Formula & Space group & System & Theory & Remark & Result \\
\hline
diamond cubic silicon & - & (Sn_Si + Ga_Si) complex, net spin 1 μB at charge 0 and 0 μB at charge -1 & HSE06 & the pair isn't bound at some charges; from an extrapolated curve; such values missed their lab check & structural relaxation energy of the q = 0 state from the atomic positions of the q = -1 state 0.11 eV; electron–phonon coupling strength (Huang–Rhys factor) in charge state 0, from the geometry of charge state -1 5.1 \\
layered hexagonal (held flat) GaN with Zn on 8.33% of the cation sites and Hf on 8.33% of the cation sites & - & clamped to the wurtzite phase's (0001) plane at 0% biaxial strain, one quasi-random Ga40Zn4Hf4N48 cell & GGA-PBEsol & not checked against measurements & a 3.224 Å; lattice constant c 5.022 Å \\
V_O near the orthorhombic HfO2(100)/amorphous SiO2 interface & - & 4.5 Å into the orthorhombic HfO2 from interface 2, at a site bonded to 3 Hf & HSE06 & one site in one model & total spin magnetisation in charge state 0 0.00 μB; smallest Hf-Hf interatomic distance across the vacant site (charge state 0) 3.42 Å \\
amorphous In-Ga oxide (In:Ga = 1:1) & - & In atom (with a share of the trapped electrons; neighbours O at 2.09, 2.22, 2.24 and 2.27 Å; nearest metal Ga at 2.66 Å; 2.82 Å from the defect) at an O vacancy holding one H (charge -1; as H on metal; the missing O was bonded to 1 In and 2 Ga; nearest metals Ga at 2.0 Å, Ga at 2.2 Å, In at 2.3 Å, In at 2.8 Å and In at 3.5 Å) & r²SCAN & such values missed their lab check, which had only other elements; a learned potential made the glass; metals trap two of the electrons, and in HSE06 such forms are almost never as stable as charge +1; includes a lasting rearrangement of the glass & ¹¹⁵In quadrupolar coupling constant C_Q -211 MHz; quadrupolar asymmetry 0.26 \\
adsorbate-free Ru(0001) & - & surface Ru atom (bonded to 9 Ru, and to 2 C of the adsorbate; 0.1 Å above the adsorbate-free surface's top heavy atom) beside intact adsorbed Ru(acac)3, coverage 0.63 per nm² & PBEsol ΔSCF on r²SCAN+rVV10 geometries & its lab check passed, but had no case like this; partly dissociated, with a bond stretched by over 18% & binding energy of the Ru 3d5/2 photoemission line (zero at the Fermi level, calibrated using one measured line) 279.68 eV; Ru 3d5/2 binding energy shift relative to the substrate peak -0.31 eV \\
short-circuited capacitor of tetragonal P4mm PbZr0.5Ti0.5O3(001) with TiC(001) electrodes & - & 17 cation planes thick, ending in PbO, ordered alloy, rock-salt TiC strained to fit the film, abrupt single-domain model, at the interface that the polarization points toward & r²SCAN+rVV10 & not checked against measurements; the electrode is strained by up to 7.7% & areal number density of film O to electrode Ti contacts 3.1 per nm²; min. contact length (film O to electrode Ti) 2.03 Å; average O(film)–Ti(electrode) bond length 2.03 Å; areal number density of film Pb to electrode Ti contacts 18.9 per nm²; min. contact length (film Pb to electrode Ti) 2.76 Å; average Pb(film)–Ti(electrode) bond length 3.19 Å \\
α-Ga2O3 (R-3c) doped with Ge on 6.25% of the Ga sites (2.6×10²¹ cm⁻³) & - & periodic array of neutral dopants, at the undoped r2SCAN lattice, no spin-orbit coupling & HSE06 on r²SCAN geometries & this method missed its lab check & EF relative to the VB edge 6.063 eV; optical effective mass of electrons m*_opt 0.491 m0; unscreened plasma frequency 2.70 eV \\
gas-phase dissociative ionization e⁻ + MnCp(CO)(NCMe) → MnCp(CO)⁺ + MeCN + 2 e⁻ & - & NCMe: acetonitrile & B2GP-PLYP-D3(BJ)//ωB97X-D3(BJ) & not checked against measurements; a ground state's spin is unsure; spin-contaminated & reaction threshold energy from thermochemistry at 0 K 6.45 eV \\
amorphous In-Zn oxide (In:Zn = 5:1) & - & In atom (neighbours O at 2.10, 2.15, 2.21 and 2.25 Å; H at 1.83 Å; nearest metal In at 3.53 Å; 1.83 Å from the defect) at an O vacancy holding two H (charge 0; as two H on metals; the missing O was bonded to 3 In; nearest metals In at 2.0 Å, In at 2.1 Å, In at 2.2 Å, In at 3.3 Å and Zn at 3.3 Å) & LAK on r²SCAN geometries & such values missed their lab check, which had only other elements; a learned potential made the glass; the sign means little, as η is near 1 & ¹¹⁵In quadrupolar coupling constant C_Q 248 MHz; quadrupolar asymmetry 0.91 \\
β-Si3N4(0001) with 6.0 NH2 and 6.0 NH per nm² & - & reaction N-H* + SbCl3 → N-SbCl2* + HCl (first ligand exchange), 1.50 nm² cell & r²SCAN+rVV10 & not checked against measurements & energy of adsorption before reaction, with negative values for bound states -1.31 eV; ΔE_rxn from the separated reactants to the separated products 0.35 eV; reaction energy from separated reactants to separated products, best site found 0.21 eV \\
amorphous Ga-Zn-O with Ga:Zn = 1:1 & - & O atom (bonded to 3 Zn; 3.55 Å from the defect) at interstitial H (charge -1; as a hydroxyl; nearest metals Zn at 2.4 Å, Zn at 2.4 Å, Zn at 2.6 Å, Zn at 2.7 Å and Zn at 3.2 Å) & r²SCAN & not checked against measurements; a learned potential made the glass; metals trap two of the electrons; includes a lasting rearrangement of the glass; without the cell's charged background, about 0.2 eV higher per unit of positive charge; with the core hole its sign may differ & initial-state chemical shift of the O 1s binding energy from its mean in the defect-free film -0.72 eV; initial-state O 1s core-level shift (CLS) from the same atom's binding energy in the pristine structure 0.07 eV \\
amorphous In-Ga-Zn oxide (In:Ga:Zn = 3:1:1) & - & O atom (bonded to 2 In and 2 Zn; 2.75 Å from the defect) at interstitial H (charge -1; as H on metal; nearest metals Zn at 1.6 Å, In at 1.9 Å, In at 3.0 Å, In at 3.4 Å and In at 3.5 Å) & r²SCAN & such values missed their lab check; a learned potential made the glass; usually not the lowest form at this charge & ¹⁷O NMR quadrupolar coupling parameter C_Q 2.05 MHz; quadrupolar asymmetry 0.56 \\
gaseous InI2 & - & name: indium diiodide & binary-encounter-Bethe (BEB) theory on G0W0 levels//ωB97X-D3(BJ) & this method missed its lab check & total electron-impact ionization cross section at the peak 15.7 Å² \\
ligand-dissociation step Rh(cyclo[CCH2CH2CHCHCH2CH2CH])* ⟶ Rh* + cyclo[CCH2CH2CHCHCH2CH2CH]* at the Rh(100) surface & - & - & r²SCAN+rVV10//rev-vdW-DF2 & the same calculation in rev-vdW-DF2 missed its lab check & transition-state energy relative to the adsorbed reactant 1.14 eV \\
amorphous Ga-Zn-O with Ga:Zn = 2:1 & - & O atom (bonded to 2 Ga and 1 Zn; 3.97 Å from the defect) at an O vacancy holding one H (charge -1; as H on metal; the missing O was bonded to 2 Ga and 1 Zn; nearest metals Ga at 1.7 Å, Zn at 2.0 Å, Ga at 2.5 Å, Zn at 3.0 Å and Ga at 3.1 Å) & HSE06 on r²SCAN geometries & such values missed their lab check; a learned potential made the glass; metals trap two of the electrons & ¹⁷O NMR quadrupolar coupling parameter C_Q 6.39 MHz \\
shorted metal-ferroelectric-metal structure of Pca2_1 Hf0.5Zr0.5O2(001) with Ti-terminated TiN(111) as top and bottom electrodes & - & 8 cation planes thick, ordered alloy, rock-salt TiN strained to fit the film, abrupt single-domain model, polarization counted from cubic fluorite, with Ta in place of the metal of the electrode's first plane at its top interface & PBEsol on r²SCAN+rVV10 geometries & not checked against measurements & polarisation-induced change in mean electron barrier Δφn (both interfaces, up state minus down state) 0.37 eV; areal energy difference ΔE/A (polarised up minus polarised down) -0.19 J/m^2 \\
a free-standing (-111) film of 6 cation layers cut from monoclinic (P21/c) Hf0.5Zr0.5O2 & - & Hf and Zr in alternate planes, bare, doped with 2 Sc for Hf and 1 O vacancy per 44 Å² cell, dopants in the outermost cation layer & one-shot HSE06 on r²SCAN+rVV10 orbitals and geometries & not checked against measurements & Sc doping energy relative to bixbyite Sc2O3 as reactant and monoclinic HfO2 as product 0.094 eV per Sc \\
hydroxylated alpha-Al2O3 (0001) carrying 15.3 × 10¹⁴ bridging OH/cm² & - & band of the O-H stretch of OH bonded to two Al (the lower in wavenumber of 2 such; one mode per cell) at the reacting site before the step O-H* + SiPh(OMe)3 → O-SiPh(OMe)2* + MeOH, 1.4 nm² cell & rev-vdW-DF2 & - & mean bond length ⟨r⟩ of the stretching bonds 0.972 Å \\
InGaZnO4 (IGZO) & P2/m, No. 10 & W_In defect, Ga and Zn ordered in rows, charge +2, spin 1/2, on the In site with 6 O at a mean 2.19 Å, about Ci symmetry, nucleus: Zn with 4 O at 1.96 to 2.06 Å, 3.58 Å from the atom with the most spin, mean of 2 alike & HSE06 & sensitive to the k-mesh & quadrupole coupling constant of ⁶⁷Zn 10.1 MHz; η_EFG 0.24; Voronoi atomic spin population ρ 0.002 electrons; Ns↑ − Ns↓ in the atom's PAW sphere 0.001 electrons; atomic p spin population ρp (PAW sphere) 0.001 electrons \\
intermediate in the aqueous cleavage of the Si-Si bond of SiH(OH)-SiH2 in the ring SiH(OH)(SiH2)5 (a cluster model of amorphous silicon) by water & - & 3 further explicit waters, in pure water, direct path with no adduct; at this point: with the bond broken and a new group on the center & ωB97M-V/SMD//B3LYP-D4 & - & IAO charge on the central Si atom 1.25 e; net atomic charge of the leaving Si from IAO population analysis -0.30 e \\
the aqueous cleavage of the Si-O bond of Si(OSiH3)2(OH)-OSiH3 (a cluster model of SiO2) by H3PO4 with H3O⁺ & - & 3 further explicit waters, etchant at 1 mol/L, its parts already together, associative path & ωB97M-V/SMD//B3LYP-D4 & this method missed its lab check & complexation free energy at 25 °C (reactant complex minus separated reactants) 33.0 kJ mol⁻¹; relative Gibbs energy of TS1 (Si-O formation, 25 °C, separated reactants taken as zero) 60.4 kJ mol⁻¹; relative Gibbs energy of intermediate 1 (adduct, 25 °C, separated reactants = 0) 54.5 kJ mol⁻¹; ΔG‡(TS2, H transfer) measured from the separated reactants at 25 °C 78.7 kJ mol⁻¹; second-intermediate free energy referenced to the free reactants (adduct, 25 °C) 72.8 kJ mol⁻¹; relative Gibbs energy of intermediate 3 (adduct, 25 °C, separated reactants = 0) 69.6 kJ mol⁻¹ \\
the reaction HN(CH3)2* → N(CH3)2* + H* on Al-terminated γ-TiAl(110) precovered with 8.8 C per nm² & - & 1.37 nm² cell & rev-vdW-DF2 & this method missed its lab check on clean surfaces' barriers; the surface itself rearranges; the layer rearranges into a lower form than its reference; an adsorbed state may be short-lived; the layer has a lower arrangement that the search missed; counts from the reactant's rearranged layer; may include a further rebuilding of the surface; the layer is metastable & reverse activation barrier from the separately adsorbed products 1.34 eV \\
the reactant complex of the gas-phase protolysis SiH2I2 + HN(CH3)2 → SiHI2N(CH3)2 + H2 & - & singlet & PBE0-D3(BJ)//ωB97X-D3(BJ) & not checked against measurements & ΔH_298 with respect to the isolated reactants -37.8 kJ mol⁻¹ \\
Y-substituted GaN (P63mc, Ga-site dopant fraction 2.78%, dopant concentration 1.2×10²¹ cm⁻³) & - & periodic array of neutral dopants, at the undoped r2SCAN lattice, no spin-orbit coupling & HSE06 on r²SCAN geometries & not checked against measurements & number of free carriers per dopant atom in the host bands 0.00; calculated undoped band-gap energy Eg0 3.199 eV; calculated gap between occupied and unoccupied bands of the doped supercell at the sampled k-points 3.284 eV \\
the reaction Me-amd* → CH3CNCH3* + CH3N* on Al/Cu-terminated θ-CuAl2(101) & - & Me-amd: N,N'-dimethylacetamidinate & harmonic transition-state theory on rev-vdW-DF2 & this method missed its lab check on barriers & log10 of the forward rate constant in s⁻¹ at 200 °C 2.1; log10 of the forward rate constant in s⁻¹ at 300 °C 4.0; log10 of the forward rate constant in s⁻¹ at 400 °C 5.3; base-10 logarithm of the per-site reverse rate constant in s⁻¹ at 300 °C and unit coverages 2.0 \\
low quartz (silica) & - & (V_O + C_O) complex, net spin 1 μB at charge +3 and 0 μB at charge +2, in a metastable form at charge +2 & HSE06 & one charge is never the lowest (negative U); the pair isn't bound at some charges; an unsure charge correction; such values missed their lab check & structural relaxation energy of the q = +3 state from the atomic positions of the q = +2 state 2.47 eV; structural relaxation energy of the q = +2 state from the atomic positions of the q = +3 state 2.05 eV \\
Ge(110) surface with each topmost Ge atom bonded to one H atom & - & etch step (*Ge)(*GeH)2GeH + F2(g) → (*Ge)(*GeH)2GeF + HF(g) (F2 replacing H), 1.36 nm² cell & r²SCAN+rVV10 & - & change in outward dipole moment per cell after the reaction step and removal of any gaseous product, relative to the surface before the step -0.17 e Å \\
orthorhombic molybdenum trioxide & - & W_i defect & DD-RSH-CAM & a lower state may be missing; spin-orbit coupling matters here, and is left out; less sure for a partly filled d or f shell; a less sure level; this method missed its lab check & trap level Et − Ev (+2/0) 3.64 eV; trap depth Ec − Et (+2/0) 1.01 eV \\
NbC (niobium carbide) & Fm-3m, No. 225 & Os_C defect & r²SCAN & - & partial charge on osmium from Bader analysis -1.34 e; Os magnetic moment 0 μB; relaxation volume 14.3 Å3; shortest Os-Nb interatomic distance 2.44 Å \\
Nb4N3 & I4/mmm, No. 139 & H_i migration, at the highest saddle for diffusion in three dimensions, H next to 1 N & r²SCAN & rough, from a coarse k-mesh & relaxation volume 5.0 Å3 \\
cleavage of nitrogen from surface-bound HCN, with CH and N both staying adsorbed, on Ni2Al3(10-11) terminated by aluminum & - & - & rev-vdW-DF2 & - & d(C–N) at the transition state for the bond being cleaved 2.22 Å; absolute value of the transition-state imaginary frequency, frozen slab 330 cm^-1; net QTAIM charge on the adsorbate in the transition state -3.40 e; zero-point vibrational energy correction to the forward reaction barrier -0.08 eV \\
amorphous SiO2 film on amorphous InGaZnO4 & - & Ga atom (bonded to 4 O at 1.84 to 1.97 Å; 2.0 Å from the defect's centre; 2.4 Å into the amorphous InGaZnO4 from the interface) at an O vacancy (charge +2; 2.2 Å into the amorphous InGaZnO4 from the interface) in a stack & HSE06 ΔSCF & atoms' shifts narrowly missed their lab check; one small model of the interface; includes a wider rearrangement of the stack; an unsure alignment; the defect has rebonded away from its first site & Ga 2p core-level shift with respect to the mean binding energy in the interior of a-InGaZnO4 without the defect 0.29 eV \\